Simulation summary

Compound & Space group & System & Method & Remark & Result \\
\hline
Ti5Co(10-10) slab & P6_3/mmc, hexagonal & 4.7-Å-thick slab & r2SCAN & - & density of states within about 0.2 eV of the Fermi energy 1.224 states/eV per atom \\
Au2SeSO8 & P-4, tetragonal & - & MACE-MPA-0 (machine-learned potential) & - & maximum zone-centre vibrational frequency of the computational cell 916.1 cm^-1; enthalpy of mixing ΔH_mix from the I-4 end members AuSO4 and AuSeO4 0.337 meV/atom \\
CaCuO2 & P4/mmm & Sc substituting for Ca, 1 in 8 & r2SCAN+D3(BJ)-ATM+SOC & - & substitutional energy -1.38 eV \\
IrRuCo2Ni4Al8 & Fmm2, orthorhombic & - & MS-B86bl & doubtful & maximum spin magnetic moment on a single atom 0.807 μ_B \\
MgZrGa2 & P4/mmm & neutral Ga vacancy, 32-atom cell & r2SCAN & - & mean outward displacement of first-shell atoms from the defect site -0.025 angstrom; maximum host-atom displacement Δr_max 0.126 angstrom \\
Mg2Sc3MnS8 & R-3m, rhombohedral & substitutional bismuth on the magnesium site (Bi_Mg), 1-in-4 replacement & PBEsol+DMFT & - & highest long-lived on-site d-electron moment in the paramagnetic (PM) phase 4.505 μ_B; largest instantaneous d-shell magnetic moment 4.551 μ_B \\
HfSn2S6 & P-31m, trigonal & 2D slab, 1L nanosheet & rVV10 & - & E_vac − E_CBM 6.06 eV \\
TlCdAsBr6 & P312, trigonal & neutral antisite thallium on the bromine sublattice (Tl_Br), 27-atom supercell, elemental reference states & HSE06 & doubtful: it includes the strain energy of another functional's geometry & E_form 1.58 eV \\
NiAs-type IrSb & - & substitutional copper on the iridium site (Cu_Ir), 1-in-24 replacement & rMS-RPBEl & - & density of states within about 0.4 eV of the Fermi energy 0.470 states/eV per atom \\
Ti2MnCo6As6 & R-3, rhombohedral & - & PBEsol & - & magnetization M 0.22 μ_B/atom \\
Nb3Co & Pm-3n, cubic & substitutional rhodium on the cobalt site (Rh_Co), 1-in-8 replacement & HSE06 & - & density of states within about 0.4 eV of the Fermi energy 0.577 states/eV per atom \\
Ag2Cr2O7 & C2/m & Co substituting for Ag, 1 in 6 & HSE06 & doubtful & calculated largest gap near E_F 0.880 eV; calculated energy gap between occupied and unoccupied states 0.098 eV; net magnetic moment of the simulation cell (spin only) 2 μ_B; maximum spin magnetic moment on a single atom 2.690 μ_B \\
ordered W0.5Mo0.5C & Imm2, orthorhombic & - & r2SCAN+rVV10 & - & density of states within about 0.2 eV of the Fermi energy 0.167 states/eV per atom \\
α-Ti3C2Si & - & substitutional zinc on the titanium site (Zn_Ti) (6-fold site), 1-in-24 replacement & rMS-RPBEl & - & density of states within about 0.4 eV of the Fermi energy 0.283 states/eV per atom \\
Ga6P4AsSb & Pm, monoclinic & - & HSE06 & - & calculated largest gap near E_F 1.105 eV; calculated energy gap between occupied and unoccupied states 1.105 eV \\
Fe2Co3Pt2Ni & C2 & Ag substituting for Ni, 1 in 4 & HSE12s & doubtful: the cells may be in different spin or electronic states, so their differences needn't come from the stated change & density of states within about 0.4 eV of the Fermi energy 0.287 states/eV per atom; spin polarization near the Fermi level -29.18 %; net magnetic moment of the simulation cell (spin only) 56.55 μ_B; maximum spin magnetic moment on a single atom 3.545 μ_B \\
HfTi4Te10 & P-3m1 & neutral Ti-on-Te antisite (site 4 of 5), 45-atom cell, from the pure elements & MACE-MPA-0 (machine-learned potential) & doubtful: it includes the strain energy of another functional's geometry & E_form 2.87 eV \\
LiCaSb & Pnma, orthorhombic & - & r2SCAN & - & volume per atom 24.6 Å3/atom \\
Hf2NiSi2 & P4/mbm, tetragonal & - & PET-OMat-S (machine-learned potential) & without LO-TO splitting & ω_max(Γ) 452 cm^-1 \\
FeCuO3 & R-3, rhombohedral & neutral iron self-interstitial (Fe_i), 40-atom supercell & r2SCAN & not the ground state & net magnetic moment of the simulation cell (spin only) 26 μ_B; maximum spin magnetic moment on a single atom 3.809 μ_B \\
Ru3Co3Ni2Al4 & P2/m, monoclinic & - & LDA & - & density of states within about 0.4 eV of the Fermi energy 1.046 states/eV per atom; spin polarization near the Fermi level -4.50 %; maximum spin magnetic moment on a single atom 0.432 μ_B \\
La6Al7(10-11) slab & R-3m, rhombohedral & 9.9-Å-thick slab & HSE06 & - & calculated band gap E_g 0.00 eV \\
Pt4Pd3 & Immm, orthorhombic & neutral platinum vacancy (V_Pt) (next to 5 Pd and 7 Pt), 35-atom supercell & r2SCAN & - & mean outward displacement of first-shell atoms from the defect site -0.052 angstrom; maximum host-atom displacement Δr_max 0.092 angstrom \\
Ta2Nb2TiC5 & R3m, rhombohedral & substitutional hafnium on the niobium site (Hf_Nb) (site 2 of 2), 1-in-8 replacement & PBEsol & - & density of states within about 0.4 eV of the Fermi energy 0.317 states/eV per atom \\
ordered Mg0.25Cd0.25Zn0.5Te & P3m1, trigonal & - & HSE06 & - & formation energy from the elements -0.70 eV atom⁻¹ \\
GaAl2N3 & P4/nmm & O substituting for N (next to 5 Al and 1 Ga), 1 in 24 & r2SCAN+D3(BJ) & doubtful & net magnetic moment of the simulation cell (spin only) 0.125 μ_B; maximum spin magnetic moment on a single atom 0.018 μ_B \\
Ba3UAgS6 & R-3c & Zn substituting for Ag, 1 in 4 & r2SCAN & - & substitutional energy 0.43 eV \\
Ba3AsPO2Se6 & P3m1 & - & MACE-MPA-0 (machine-learned potential) & - & formation energy from the elements -1.42 eV atom⁻¹ \\
SrLaAsSe & R3m, rhombohedral & substitutional phosphorus on the selenium site (P_Se), 1-in-7 replacement & BLYP & doubtful: it includes the strain energy of another functional's geometry & substitutional energy 2.47 eV \\
Zr2TiNi4Sb4 & I-42m, tetragonal & substitutional lead on the antimony site (Pb_Sb) (site 1 of 2), 1-in-12 replacement & PET-OMat-S (machine-learned potential) & - & substitutional energy 1.24 eV \\
HfTiMoNi(110) slab & F-43m, cubic & 4.4-Å-thick slab & HSE06 & doubtful: it includes the strain energy of another functional's geometry & surface energy 2.10 J m⁻² \\
Sc2FeIr5B2 & P4/mbm, tetragonal & substitutional gallium on the boron site (Ga_B), 1-in-8 replacement & r2SCAN & - & substitutional energy 1.80 eV \\